DFT results

With DFT-PBEsol, we obtain for a substitutional O impurity at the C site (O_C) in CrTi2CN2 in #164 (1 in 4) a D(E) averaged from about 0.4 eV below to about 0.4 eV above EF of 0.417 states/eV per atom, a spin polarization near the Fermi level of 6.97 %, a net μ_spin per cell of 7.613 Bohr magnetons and a maximum site-projected spin moment of 2.184 Bohr magnetons. With HSE06@PBE, we obtain for the hexagonal diamond Si(11-20) surface (5.7 Å film, hydrogen-capped) an ionisation energy of 5.6 eV. With DFT-PBEsol, we obtain for Ni3Co3PdFe2 in #157 a spin polarization near the Fermi level of -65.69 %, a maximum site-projected spin moment of 2.619 Bohr magnetons and a mixing enthalpy with respect to P3m1 FeCoNi and P3m1 PdCoNi of -4.038 meV/atom. Calculations on a neutral Nb vacancy (V_Nb) (6-fold site) in Nb2Ta4CN5 in #6 (24-atom cell, from the pure elements) with DFT-PBE yield an energy of formation of 5.9 eV. With DFT-PBE, we obtain for a substitutional S impurity at the As site (S_As) in AlScAs2 in #166 (25% S) an a-axis length of 3.758 Å, a lattice parameter c of 19.08 Å, an average distance from the dopant site to its 6 nearest neighbors of 2.741 Å and a lattice volume change on a per-atom basis of -1.284 %. Calculations on Na2KN9 in #12 with PET-OMat-S (machine-learned potential) yield a ΔEf of -0.2 eV per atom. Calculations on Mg6As2PBr3 in R32 with DFT-PBEsol (remark: doubtful) yield a total (electronic + ionic) dielectric constant of 12. With DFT-PBE, we obtain for a neutral Te vacancy (site 6 of 6) in a sheet of Bi2InSbTe6 (20-atom cell, from the pure elements) an energy of formation of 1.1 eV. With DFT-PBE, we obtain for the ordered NiGe0.5Si0.5(010) surface in #26 (11.5 Å film) a vacuum work function of 4.3 eV. Calculations on the (0001) surface of B6P in R-3m (7.9 Å film) with DFT-HSE06 yield an electron affinity χ of 3.9 eV. Calculations on the (110) surface of Ag2CoSn in F-43m (4.5 Å film) with DFT-PBEsol yield a vacuum work function of 4.4 eV. Calculations on the ordered InAs0.5Sb0.5(010) surface in #8 (5.7 Å film) with DFT-PBE yield a D(E) averaged from about 0.2 eV below to about 0.2 eV above EF of 0.310 states/eV per atom. With DFT-PBE, we obtain for a neutral Ti vacancy in Ti2MoAl in Fm-3m (32-atom cell, from the pure elements) (remark: doubtful: it includes the strain energy of another functional's geometry) an energy of formation of 2.9 eV. With DFT-PBE, we obtain for In2PAs in Pmn21 a ΔEf of -0.2 eV per atom. With DFT-PBEsol, we obtain for PtPd7Ge4Si4 in #6 a ΔEf of -0.6 eV per atom. With PET-OMat-S (machine-learned potential), we obtain for Ge substituting for In in InSn in Pm-3m (1 in 16) a substitution energy of 0.4 eV. With DFT-PBEsol, we obtain for the NbTa2Si6(001) surface in #21 (13.1 Å film) a mean nearest-neighbour (NN) spacing of 2.575 Å, a geometric slab thickness excluding atomic radii of 11.12 Å and a min. internuclear distance of 2.526 Å. With DFT (LDA), we obtain for the IrRuSi4(11-20) surface in #166 (6.0 Å film) a D(E) averaged from about 0.2 eV below to about 0.2 eV above EF of 0.452 states/eV per atom. Calculations on the corundum V2O3(0001) surface (7.1 Å film) with DFT-PBEsol (remark: doubtful) yield a D(E) averaged from about 0.2 eV below to about 0.2 eV above EF of 0.572 states/eV per atom, a spin polarization near the Fermi level of 5.75 % and a maximum site-projected spin moment of 1.240 Bohr magnetons. Calculations on Cd5HgS3Se3 in Pm with mBJ yield an electron band mass of 0.19 m0. Calculations on TiGeO4 in #65 with SevenNet-0+D3(BJ) (machine-learned potential) yield a ΔEf of -2.4 eV per atom. With DFT-HSE06, we obtain for a two-dimensional (2D) nanosheet of CrTa3Se8 a calculated band gap of 0.0 eV. With DFT-HSE06, we obtain for a substitutional Cd impurity at the Hg site (Cd_Hg) in HgCu2Br4 in #121 (1 in 5) (remark: doubtful) a calculated maximum gap around the Fermi energy of 1.624 eV. With DFT-PBEsol, we obtain for the NiPtGe2(010) surface in #11 (5.4 Å film) a D(E) averaged from about 0.2 eV below to about 0.2 eV above EF of 0.521 states/eV per atom. Calculations on the AlGaInP3(11-20) surface in #156 (4.0 Å film) with DFT-PBE yield a mean nearest-neighbour (NN) spacing of 2.346 Å, a geometric slab thickness excluding atomic radii of 2.704 Å and a min. internuclear distance of 2.305 Å. Calculations on Ru2NbTi in #123 with DFT-PBEsol yield an a-axis length of 3.057 Å, a lattice parameter c of 6.313 Å, a mass per unit volume of 9.654 g/cc, a mean nearest-neighbour (NN) spacing of 2.652 Å and a min. internuclear distance of 2.627 Å. With DFT-PBEsol, we obtain for the AgLi(10-10) surface in #194 (12.7 Å film) a D(E) averaged from about 0.2 eV below to about 0.2 eV above EF of 0.359 states/eV per atom. Calculations on delta1-MoN with DFT-PBEsol yield a D(E) averaged from about 0.2 eV below to about 0.2 eV above EF of 0.555 states/eV per atom and a mean Fermi speed of 6.180 10⁵ m/s. Calculations on a neutral N vacancy (V_N) (site 2 of 8) in ordered Ge1.5Si1.5N4 in #6 (28-atom cell) with DFT-r2SCAN yield a calculated maximum gap around the Fermi energy of 1.307 eV and a calculated gap between the highest occupied and lowest unoccupied levels of 0.136 eV. Calculations on AlB3N4 in #38 with PET-MAD-S 1.6+D3(BJ) (machine-learned potential) yield a ΔEf of -1.2 eV per atom. With DFT (LDA), we obtain for a substitutional Bi impurity at the Ge site (Bi_Ge) in Si4Ge3C in #215 (1 in 24) an a-axis length of 5.215 Å, an average distance from the dopant site to its 4 nearest neighbors of 2.580 Å and a lattice volume change on a per-atom basis of 1.213 %. Calculations on a neutral Si vacancy (V_Si) (next to 3 Si and 1 Sn) in ordered Sn0.25Si0.75 in #160 (28-atom cell, Si-rich) with DFT-PBEsol yield an energy of formation of 1.6 eV.